Computed values

Task: estimate the r2SCAN+rVV10 result for tetragonal CdGeAs2(101) deposited on tetragonal MgSiAs2(101), lattice match 2 (remark: not checked against measurements).
Answer: valence band offset Ev(CdGeAs2) − Ev(MgSiAs2) 0.56 eV and conduction band offset Ec(CdGeAs2) − Ec(MgSiAs2) -0.76 eV

Q: What does r2SCAN+rVV10 give for a film of cubic PtIn2(111) on hexagonal YSF(0001) (remark: this method failed a lab check: work of separation)?
A: The ideal work of separation (W_sep) is 0.41 J/m^2.

Q: What does r2SCAN+rVV10 with HSE06 band edges give for Fm-3m NiO(100) on C2/m Al2O3(100)?
A: The valence band offset Ev(NiO) − Ev(Al2O3) is 1.45 eV and the conduction band offset Ec(NiO) − Ec(Al2O3) is -0.56 eV.

Task: estimate the r2SCAN+rVV10 with HSE06 band edges result for SiO2(101) [I-42d] deposited on cubic CaF2(111).
Answer: valence band offset Ev(SiO2) − Ev(CaF2) 0.31 eV and conduction band offset Ec(SiO2) − Ec(CaF2) -1.35 eV

Task: estimate the r2SCAN+rVV10 result for a film of TiO2(100) [P42/mnm] on hexagonal WC(10-10) (remark: it rests on a soft mode; this method missed its lab check).
Answer: film's through-thickness static dielectric constant κ 195

Q: What does r2SCAN+rVV10 give for a film of tetragonal MnIr(110) on orthorhombic CuSbS2(001)?
A: The minimum distance across the interface d_min is 2.35 Å and the interface dipole (ID) is -0.31 eV.

Q: What does r2SCAN+rVV10 with HSE06 band edges give for the Ag(001)/YF3(001) (β-YF3 type) interface?
A: The electron Schottky barrier is 4.23 eV.

Q: What does r2SCAN+rVV10 with HSE06 band edges give for the Ta(110)/LaPO4(001) (monazite type) interface?
A: The electron Schottky barrier is 2.58 eV.

Q: What does r²SCAN give for Sn3Y on amorphous SiO2 (remark: a learned potential made the glass)?
A: The effective work function (EWF) is 3.872 eV, the vacuum work function of the electrode cleaved from the insulator is 3.867 eV and the rigid work of separation is 0.374 J/m^2.

Q: What does r2SCAN+rVV10 with HSE06 band edges give for monoclinic ZrO2(11-1) deposited on cubic RbCl(100)?
A: The valence band offset Ev(ZrO2) − Ev(RbCl) is 0.06 eV and the conduction band offset Ec(ZrO2) − Ec(RbCl) is -1.03 eV.

Task: estimate the r2SCAN with HSE06 band edges result for Ge(001) with a TiB2 overlayer (remark: this method failed its lab check).
Answer: electron Schottky barrier 0.56 eV and hole Schottky barrier 0.10 eV

Q: What does dielectric-dependent PBE0 give for amorphous Sn0.8Hf0.2O2 on GaN (remark: a learned potential made the glass)?
A: The calculated gate dielectric bandgap is 3.603 eV.

Q: What does r²SCAN give for Ta2B on InP(110)?
A: The interfacial energy is 1.19 J/m^2.

Task: estimate the r2SCAN+rVV10 with HSE06 band edges result for a film of rhombohedral PdCoO2(0001) on orthorhombic Cs2P3(001) (remark: this method failed a lab check: a barrier's change between two metals on one substrate).
Answer: electron Schottky barrier 1.32 eV and hole Schottky barrier 0.07 eV

Q: What does HSE give for an interstitial H atom at the GaP-on-Si(001) interface (areal density 1.69 × 10¹⁴ cm⁻²)?
A: The relative energy of an interstitial in bulk silicon (main interface site as zero) is 0.07 eV, the energy of an interstitial at the interface relative to the main interface site is 0.00 eV and the energy of an interstitial in bulk GaP relative to the main interface site is 0.34 eV.

Task: estimate the r2SCAN+rVV10 result for a film of SiO2(101) [P41212] on ML HfSe2, which rearranged (remark: an idealized interface; this method failed its lab check).
Answer: inverse interfacial capacitance density in the optical limit 2.4 m²/F and clamped-ion EOT penalty 0.8 Å

Q: What does r²SCAN give for Re2P on Si(111)?
A: The interfacial energy is 1.02 J/m^2.

Q: What does r2SCAN+rVV10 give for a film of cubic Pt(100) on tetragonal ZnP2(001) (remark: this method failed a lab check: work of separation)?
A: The ideal work of separation (W_sep) is 2.75 J/m^2.

Task: estimate the r2SCAN with HSE06 band edges result for ZnO(10-10) with a Ti5Si3 overlayer (remark: this method failed its lab check).
Answer: electron Schottky barrier -0.18 eV and hole Schottky barrier 2.68 eV

Q: What does r2SCAN+rVV10 with HSE06 band edges give for the 2D heterostructure BiOBr/In2Se3-oct (remark: this method failed a lab check: barrier for holes)?
A: The valence band offset Ev(In2Se3-oct) − Ev(BiOBr) is 1.043 eV.

Q: What does r2SCAN+rVV10 give for a film of trigonal Ta2C(01-11) on cubic La2O3(110)?
A: The minimum distance across the interface d_min is 1.95 Å and the interface dipole (ID) is 3.37 eV.

Task: estimate the r2SCAN+rVV10 result for a film of hexagonal C(0001) on orthorhombic Y3GaO6(110) (remark: this method failed a lab check: work of separation).
Answer: ideal work of separation (W_sep) 0.38 J/m^2

Q: What does r2SCAN+rVV10 give for Pm-3m TlBr(100) on P63mc ZnS(10-10)?
A: The ideal work of separation (W_sep) is 0.40 J/m^2, the minimum distance across the interface d_min is 2.49 Å and the interface dipole (ID) is -1.57 eV.

Q: What does r2SCAN+rVV10 give for P3121 GeO2(10-10) on Pmc21 AlGaN2(100) [wurtzite (11-20)]?
A: The ideal work of separation (W_sep) is 3.55 J/m^2, the minimum distance across the interface d_min is 1.82 Å and the interface dipole (ID) is 0.93 eV.

Task: estimate the r2SCAN+rVV10 result for ML α-In2Se3 (octahedral In down) supported on Au(110).
Answer: unrelaxed W_sep 0.914 J/m^2, height of the monolayer above the substrate surface 2.324 Å, WF of the contact 5.011 eV and vacuum-level shift ΔE_vac upon sheet adsorption -1.126 eV

Task: estimate the r2SCAN+rVV10 result for a film of tetragonal Ga2AsP(100) [zincblende (110)] on tetragonal Si3Ge(112) [diamond structure (110)], lattice match 2.
Answer: ideal work of adhesion 2.67 J/m^2, closest atomic contact across the interface 2.28 Å and interfacial dipole step Δ_dip -0.16 eV

Q: What does r2SCAN+rVV10 with HSE06 band edges give for rhombohedral MgPSe3(0001) deposited on rhombohedral MoS2(0001)?
A: The valence band offset Ev(MgPSe3) − Ev(MoS2) is -0.91 eV and the conduction band offset Ec(MgPSe3) − Ec(MoS2) is 0.68 eV.

Task: estimate the r2SCAN+rVV10 with HSE06 band edges result for Pnnm RuSb2(101) on I4/mcm BaTe2(112).
Answer: valence band offset Ev(RuSb2) − Ev(BaTe2) 0.17 eV and conduction band offset Ec(RuSb2) − Ec(BaTe2) -0.39 eV

Q: What does r2SCAN with HSE06 band edges give for Si(111) with a Ni3Si overlayer, with B segregated at the interface (remark: this method failed its lab check)?
A: The electron Schottky barrier is 0.68 eV and the hole Schottky barrier is 0.44 eV.

Task: estimate the r2SCAN+rVV10 result for Co(0001) on Al-ended Ti2AlN(0001) (211 MAX structure).
Answer: interfacial spacing d 2.08 Å

Task: estimate the r2SCAN+rVV10 result for a film of orthorhombic V2C(010) on rhombohedral MgAl2Se4(0001).
Answer: minimum distance across the interface d_min 1.95 Å and interface dipole (ID) 0.58 eV

Task: estimate the r2SCAN with hybrid band edges result for the amorphous B0.8Mg0.2O1.4–4H-SiC interface (remark: a learned potential made the glass; this method failed a lab check: barrier for electrons).
Answer: ΔEc (barrier for electrons) 2.285 eV